1. CaAuAl6 (P4/mmm): DFT (r2SCAN) electron count per formula unit in the interstitial region 0.57
2. NbOF3 (Cmcm), Mo replacing Nb, in the growth limit that most favours this defect: r2SCAN+rVV10 with HSE06 band edges (remark: further charges may be stable) defect formation energy at mid-gap -1.18 eV
3. Nb2BaO6 (Pbam), C replacing O, Wyckoff site 4h, x = 0.2, y = 0.54, z = 0.5, growth conditions giving the lowest defect formation energy: r2SCAN with HSE06 band edges (remark: further charges may be stable) ΔEf(q = +3) with the Fermi energy at the VBM -4.56 eV, ΔEf(q = +2) with the Fermi energy at the VBM -2.08 eV, ΔEf(q = 0) with the Fermi energy at the VBM 4.36 eV, ΔEf(q = -1) with the Fermi energy at the VBM 7.61 eV, ΔEf(q = -2) with the Fermi energy at the VBM 9.78 eV
4. Ti2ScSr3O9 (P-3m1): DFT (r2SCAN) T_Curie 59 K